Computed values

We ran PBE on Ge_Al (site 3 of 3) in rhombohedral ordered In0.2Ga0.2Al0.6As (R3m) (1 in 12) and found that its substitution energy E_sub is 1.50 eV. We ran r2SCAN on S substituting for As in cubic BAs (F-43m) (1 in 16) (remark: doubtful: it includes the strain energy of another functional's geometry) and found that its substitution energy E_sub is 1.63 eV. When P_S (site 2 of 7) in trigonal ordered WS1.75Te0.25 (P3m1) (1 in 21) is calculated with PBE (remark: doubtful: it includes the strain energy of another functional's geometry), the substitution energy E_sub is 1.54 eV. When Au_Cd in tetragonal ordered Cd0.5Zn0.5S (P-4m2) (1 in 8) is calculated with revTPSS (remark: doubtful: it includes the strain energy of another functional's geometry), the substitution energy E_sub is 2.52 eV. We ran PET-OMat-S (machine-learned potential) on Pb_Bi in beta-Bi2O11Ti4 (1 in 4) and found that its substitution energy E_sub is 0.80 eV. We ran r2SCAN+SOC on Hf_Ti (14-fold site) in hexagonal NbTi5 (P6/mmm) (1 in 30) (remark: doubtful: it includes the strain energy of another functional's geometry) and found that its substitution energy E_sub is 0.06 eV. When Zr_Ti in orthorhombic ordered Hf0.75Ti0.25C (Cmmm) (1 in 4) is calculated with PET-OMat-S (machine-learned potential), the substitution energy E_sub is -0.27 eV. When H_O in cubic O2Th (Fm-3m) (1 in 16) is calculated with PBEsol, the substitution energy E_sub is 6.06 eV. When Pb_In in triclinic ordered In0.25Ga0.25Al0.5Sb (P1) (1 in 4) is calculated with PBEsol (remark: doubtful), the substitution energy E_sub is 0.92 eV. When Te_Sb (next to 3 Al and 1 Ga) in trigonal AlAsGa2Sb2 (P3m1) (1 in 8) is calculated with PBE+D3(BJ) (remark: doubtful: it includes the strain energy of another functional's geometry), the substitution energy E_sub is 0.02 eV. When S_P (site 2 of 4) in monoclinic ordered Ga0.2Al0.8P0.8As0.2 (Cm) (1 in 12) is calculated with PBE, the substitution energy E_sub is 0.44 eV. When As substituting for P (site 4 of 4) in Ga3P2Sb (P3m1) (1 in 12) is calculated with PET-MAD-S 1.6 (machine-learned potential), the substitution energy E_sub is 0.09 eV. We ran PBE on Sn substituting for P (next to 2 Al and 2 In) in InGaAlP3 (Imm2) (1 in 15) and found that its substitution energy E_sub is 2.36 eV. We ran PBEsol on P substituting for O (4-fold site) in SrNbO3 (C2/m) (1 in 18) (remark: doubtful: it includes the strain energy of another functional's geometry) and found that its substitution energy E_sub is 5.66 eV. When Bi_Sn in hexagonal C2CdSnZr4 (P-6m2) (1 in 4) is calculated with LDA, the substitution energy E_sub is 0.46 eV. When N_S (site 1 of 2) in trigonal SSeSn (P3m1) (1 in 8) is calculated with PET-OMat-S+D3(BJ) (machine-learned potential), the substitution energy E_sub is 2.73 eV. We ran PBE on P_N in osbornite (NTi) (1 in 16) (remark: doubtful: it includes the strain energy of another functional's geometry) and found that its substitution energy E_sub is 3.88 eV. We ran LDA on Sn_Ti in trigonal HfN3TiZr (P3m1) (under +3% of biaxial strain in the (0001) plane, 1 in 4) (remark: doubtful: it includes the strain energy of another functional's geometry) and found that its substitution energy E_sub is 6.46 eV. When Hf substituting for Ta in TiTaCo6 (P4/mmm) (1 in 4) is calculated with LDA, the substitution energy E_sub is 0.12 eV. When Si substituting for C in TiZrCN (R3m) (1 in 7) is calculated with r2SCAN, the substitution energy E_sub is 3.62 eV. We ran PBEsol on In_Si in orthorhombic NiSi2 (Immm) (under +2% of biaxial strain in the (110) plane, 1 in 16) and found that its substitution energy E_sub is 0.95 eV. We ran PET-OMAD-S (machine-learned potential) on In substituting for Pb (site 1 of 4) in Pb6S5Se (P2/m) (1 in 12) and found that its substitution energy E_sub is 0.29 eV. We ran r2SCAN+rVV10 on Cu_Ag in 3C-Ag (1 in 27) and found that its substitution energy E_sub is 0.43 eV. We ran AM05 on Hg_Al in orthorhombic AlB4Mg (Immm) (1 in 4) (remark: doubtful: it includes the strain energy of another functional's geometry) and found that its substitution energy E_sub is 3.34 eV. When Br_Cl in rhombohedral CaCl2 (R-3m) (1 in 32) is calculated with LDA (remark: doubtful: it includes the strain energy of another functional's geometry), the substitution energy E_sub is 0.39 eV. When Zn_Cu (site 1 of 2) in tetragonal ordered CuIn0.5Al0.5S2 (I-4) (1 in 8) is calculated with SevenNet-l3i5 (machine-learned potential), the substitution energy E_sub is -0.31 eV. We ran PBE on Sb_Mg in rock-salt MgO (1 in 27) and found that its substitution energy E_sub is 8.52 eV. We ran PBE on Rb substituting for K in KO$_3$Cl phase II (R3m) (1/7 substitution) (remark: doubtful: it includes the strain energy of another functional's geometry) and found that its substitution energy E_sub is 0.00 eV. We ran r2SCAN+rVV10 on Ga_Si (site 2 of 4) in monoclinic Ge2Si (Pm) (1 in 8) (remark: doubtful: it includes the strain energy of another functional's geometry) and found that its substitution energy E_sub is 0.27 eV. We ran r2SCAN on Al_Si in rhombohedral ordered Ge0.75Si0.25 (R-3m) (1 in 8) (remark: doubtful: it includes the strain energy of another functional's geometry) and found that its substitution energy E_sub is 0.45 eV. When Sc_Y in rhombohedral Al2LaO6Y (R32) (1 in 4) is calculated with LDA (remark: doubtful: it includes the strain energy of another functional's geometry), the substitution energy E_sub is 1.19 eV. We ran r2SCAN on Ta_W in trigonal Hf2N6Nb3W (P3m1) (1 in 4) (remark: doubtful: it includes the strain energy of another functional's geometry) and found that its substitution energy E_sub is -2.95 eV.